r2SCAN+rVV10 gives C6H2Cl3OTl (space group #15) a formation energy per atom of -0.24 eV/atom. DFT (r2SCAN) predicts that CrMo4Ti (space group #12) has an elastic shear modulus of 94.8 GPa, a Young modulus of 247 GPa, a Poisson coefficient of 0.30, a calculated density of 8.92 g/cc, a bulk modulus B of 206 GPa and a universal elastic anisotropy (AU) of 0.41.